| crystal | symmetry | functional | calculated band gap [eV] |
|---|---|---|---|
| CsSb$_{2}$Cl$_{7}$ | Pnma | hybrid DFT (HSE06) | 4.3 |